First-principles data

According to CCSD(T) with measured sublimation enthalpies, the reaction of Mo(C6H6)2(g) with 6 H2(g) to give Mo(s) and 6 C2H4(g) has a change in enthalpy on reaction, ΔH, at 298 K of -0.24 eV. According to ωB97M-V with measured sublimation enthalpies, the reaction Ir(C2H4)2Cp(g) + 49/4 O2(g) → Ir(s) + 9 CO2(g) + 13/2 H2O(g) (remark: this method missed its lab check) has a change in enthalpy on reaction, ΔH, at 298 K of -54.16 eV. At the ωB97M-V with measured sublimation enthalpies and rev-vdW-DF2's formation energy of the solid level, the reaction Ta(CH3)3Cl2(g) + 25/2 SiH2Cl2(g) → TaSi2(s) + 15/2 SiHCl3(g) + 3 SiH3CH3(g) + 2 H2(g) + 9/2 HCl(g) (remark: this method missed its lab check) shows a change in enthalpy on reaction, ΔH, at 298 K of -0.61 eV. At the ωB97M-V with measured sublimation enthalpies and rev-vdW-DF2's formation energy of the solid level, the reaction 3 [AlCl3]2(g) + 1/2 [ScI3]2(g) + 6 H2(g) → Al3Sc(s) + 3 AlCl2I(g) + 12 HCl(g) (remark: this method missed its lab check) shows a change in enthalpy on reaction, ΔH, at 298 K of 16.60 eV. According to CCSD(T) with measured sublimation enthalpies, the reaction Ru(MeCp)2(g) + 17 CH3CH2OH(g) → Ru(s) + 17 CH3CHO(g) + 12 CH4(g) has a change in enthalpy on reaction, ΔH, at 298 K of 1.60 eV. According to ωB97M(2) with measured sublimation enthalpies and rev-vdW-DF2's formation energy of the solid, the reaction TaCp(CO)4(g) + 3 Al(C2H5)3(g) → Al3Ta(s) + CpH(g) + 9 C2H4(g) + 4 CO(g) + 4 H2(g) (remark: the same calculation in ωB97M-V missed its lab check) has a change in enthalpy on reaction, ΔH, at 298 K of 9.28 eV. At the ωB97M-V with measured sublimation enthalpies and rev-vdW-DF2's formation energy of the solid level, the reaction 2 TaBr5(g) + 13/3 [Al(CH3)2Cl]2(g) → Ta2Al(s) + 13/3 Al(CH3)Cl2(g) + 10/3 AlBr3(g) + 13 CH3(g) (remark: this method missed its lab check) shows a change in enthalpy on reaction, ΔH, at 298 K of 24.52 eV. According to CCSD(T) with measured sublimation enthalpies, the reaction 1/2 [RhCl3]2(g) + SiH3CH3(g) → Rh(s) + SiCl3CH3(g) + 3/2 H2(g) has a change in enthalpy on reaction, ΔH, at 298 K of -5.12 eV. According to ωB97M(2) with measured sublimation enthalpies and rev-vdW-DF2's formation energy of the solid, the reaction 3 RhCl(PF3)2(g) + 11/2 SiH4(g) → Rh3Si4(s) + 6 PF3(g) + 3/2 SiCl2(g) + 11 H2(g) (remark: the same calculation in ωB97M-V missed its lab check) has a change in enthalpy on reaction, ΔH, at 298 K of -6.30 eV. At the ωB97M(2) with measured sublimation enthalpies and rev-vdW-DF2's formation energy of the solid level, the reaction TiBr4(g) + 13/2 [Al(CH3)2Cl]2(g) + 13/2 H2(g) → Al3Ti(s) + 26/3 Al(CH3)3(g) + 4/3 AlBr3(g) + 13 HCl(g) (remark: the same calculation in ωB97M-V missed its lab check) shows a change in enthalpy on reaction, ΔH, at 298 K of 23.00 eV. According to ωB97M-V with measured sublimation enthalpies and rev-vdW-DF2's formation energy of the solid, the reaction Pt(CH3)2(cod)(g) + SiH3CH3(g) → PtSi(s) + 11/2 C2H2(g) + 13/2 H2(g) (cod: 1,5-cyclooctadiene) (remark: this method missed its lab check) has a change in enthalpy on reaction, ΔH, at 298 K of 11.09 eV. At the ωB97M(2) with measured sublimation enthalpies and rev-vdW-DF2's formation energy of the solid level, the reaction 3 Ir(C2H4)2Cp(g) + 5/2 Si2H6(g) → Ir3Si5(s) + 3 CpH(g) + 6 C2H4(g) + 6 H2(g) (remark: the same calculation in ωB97M-V missed its lab check) shows a change in enthalpy on reaction, ΔH, at 298 K of -3.58 eV. According to ωB97M-V with measured sublimation enthalpies and rev-vdW-DF2's formation energy of the solid, the reaction 2 Ru(dmbd)(CO)3(g) + 3 SiCl4(g) + 4 H2(g) → Ru2Si3(s) + 4 CH3CCH(g) + 6 CO(g) + 12 HCl(g) (dmbd: 2,3-dimethylbutadiene) (remark: this method missed its lab check) has a change in enthalpy on reaction, ΔH, at 298 K of 15.83 eV. At the ωB97M-V with measured sublimation enthalpies and rev-vdW-DF2's formation energy of the solid level, the reaction Ni(CH2CHCH2)Cp(g) + 1/2 Si2H6(g) → NiSi(s) + 8/5 CpH(g) + 17/10 H2(g) (remark: this method missed its lab check) shows a change in enthalpy on reaction, ΔH, at 298 K of -2.16 eV. According to ωB97M-V with measured sublimation enthalpies and rev-vdW-DF2's formation energy of the solid, the reaction 5 MoO2Br2(g) + 4 Si2Cl6(g) + 17 H2(g) → Mo5Si3(s) + 5 SiBr2Cl2(g) + 14 HCl(g) + 10 H2O(g) (remark: this method missed its lab check) has a change in enthalpy on reaction, ΔH, at 298 K of -5.80 eV. According to ωB97M(2) with measured sublimation enthalpies and rev-vdW-DF2's formation energy of the solid, the reaction Ti(CH3CH(CH3)O)4(g) + Al(CH3CH(CH2)CH3)3(g) → TiAl(s) + 47/16 CH3C(CH2)CH3(g) + 15/4 CH3CH(CH3)OH(g) + 1/4 CH3CHCH2(g) + 1/4 CO(g) (remark: the same calculation in ωB97M-V missed its lab check) has a change in enthalpy on reaction, ΔH, at 298 K of 5.74 eV. At the CCSD(T) with measured sublimation enthalpies level, the reaction Ni(Me-amd)2(g) → Ni(s) + 2 CH3NC(CH3)NCH2(g) + H2(g) (Me-amd: N,N'-dimethylacetamidinate) shows a change in enthalpy on reaction, ΔH, at 298 K of 1.85 eV. At the ωB97M-V with measured sublimation enthalpies and rev-vdW-DF2's formation energy of the solid level, the net deposition reaction TiI4 (g) + 8 SiH3Cl (g) -> TiSi2 (s) + 4 SiCl2 (g) + 2 SiI2 (g) + 12 H2 (g) (remark: this method missed its lab check) shows a change in enthalpy on reaction, ΔH, at 298 K of 6.89 eV. According to ωB97M(2) with measured sublimation enthalpies and rev-vdW-DF2's formation energy of the solid, the reaction Co(EtCp)2(g) + 2/3 Si3H8(g) → CoSi2(s) + 2 cyclo[C(CHCH3)CHCHCHCH](g) + 11/3 H2(g) (remark: the same calculation in ωB97M-V missed its lab check) has a change in enthalpy on reaction, ΔH, at 298 K of 1.34 eV. According to ωB97M-V with measured sublimation enthalpies and rev-vdW-DF2's formation energy of the solid, the gas-to-solid reaction forming one MoSi2(s) from MoCl4(g) and 8 SiH3Cl(g), with 6 SiCl2(g) and 12 H2(g) as by-products (remark: this method missed its lab check) has a change in enthalpy on reaction, ΔH, at 298 K of 2.93 eV. According to ωB97M-V with measured sublimation enthalpies and rev-vdW-DF2's formation energy of the solid, the reaction of gaseous WCl5 with 9/4 Si2H6(g) to give solid WSi2, 5/2 SiCl2(g) and 27/4 H2(g) (remark: this method missed its lab check) has a change in enthalpy on reaction, ΔH, at 298 K of -2.32 eV. According to ωB97M-V with measured sublimation enthalpies and rev-vdW-DF2's formation energy of the solid, the reaction CoH(PF3)4(g) + SiH3CH3(g) → CoSi(s) + 4 PF3(g) + 3/2 H2(g) + CH4(g) (remark: this method missed its lab check) has a change in enthalpy on reaction, ΔH, at 298 K of -0.74 eV. At the CCSD(T) with measured sublimation enthalpies and rev-vdW-DF2's formation energy of the solid level, the reaction TiCl4(g) + SiCl4(g) + 4 H2(g) → TiSi(s) + 8 HCl(g) shows a change in enthalpy on reaction, ΔH, at 298 K of 5.51 eV. According to CCSD(T) with measured sublimation enthalpies and rev-vdW-DF2's formation energy of the solid, the net deposition reaction Ni(PF3)4 (g) + 6 SiH2Cl2 (g) -> NiSi2 (s) + 4 SiHCl3 (g) + 4 PF3 (g) + 4 H2 (g) has a change in enthalpy on reaction, ΔH, at 298 K of 0.10 eV.